Simulation summary

amorphous Al$_2$O$_3$ with 7.2×10¹⁴ OH/cm², reaction O-H* + Ru(EtCp)2 → O-Ru(EtCp)* + EtCpH (Ru(EtCp)2 = bis(ethylcyclopentadienyl)ruthenium) at a full inhibitor layer of butylphosphonic acid (bound by BuPO3H2 + OH* → PC4H10O3* + H2O; 5.4 per nm²), less one molecule per cell,, 10 Pa gas pressure, 1.11 nm² cell
functional: transition-state theory on rev-vdW-DF2//r2SCAN+rVV10
remark: not checked against measurements; a structure isn't fully relaxed; from a constrained structure, not a true saddle; one patch of a glass that a learned potential made; the reference layer relaxed to a lower form; the slab has a lower form; with estimated vibrations
log10 of the rate constant from the adsorbed state in s⁻¹ at 250 °C: -51.0

amorphous HfO$_2$ with 6.7×10¹⁴ OH/cm², reaction PH3 → PH2* + H*, 10 Pa gas pressure, 1.19 nm² cell
functional: transition-state theory on optB88-vdW//r2SCAN+rVV10
remark: r2SCAN+rVV10 missed its lab check on sticking probabilities; a lower path may exist; one patch of a glass that a learned potential made; other bonds change too; with estimated vibrations
log10 of the rate constant from the adsorbed state in s⁻¹ at 250 °C: -7.2

methylated amorphous SiO$_2$ with 2.8 Si-CH$_3$/nm² and 1.4 OH/nm² (model of SiOCH), reaction O-[C3H9Si]* + Si2Cl6 → O-Si(SiCl3)Cl2* + [C3H9Si]Cl at a full inhibitor layer of (dimethylamino)trimethylsilane (bound by SiMe3(NMe2) + H* → SiC3H9* + C2H7N; 0.7 per nm²), 10 Pa gas pressure, 1.45 nm² cell
functional: transition-state theory on ωB97M-V//r2SCAN+rVV10
remark: not checked against measurements; an unconfirmed saddle; one patch of a glass that a learned potential made; the slab may have a lower form; with estimated vibrations
log10 of the rate constant from the adsorbed state in s⁻¹ at 400 °C: -5.4

clean Ru(0001) surface, reaction Ru(tmm)(CO)3 → C7H5O3Ru* + H* (by C-H scission; Ru(tmm)(CO)3 = tricarbonyl(trimethylenemethane)ruthenium) at a full inhibitor layer of 1-hexyne (bound by BuCCH → C6H9* + ½ H2; 6.3 per nm²), 10 Pa gas pressure, 1.57 nm² cell
functional: transition-state theory on optB88-vdW//r2SCAN+rVV10
remark: not checked against measurements; a structure isn't fully relaxed; from a constrained structure, not a true saddle; with estimated vibrations
log10 of the rate constant from the adsorbed state in s⁻¹ at 250 °C: -62.1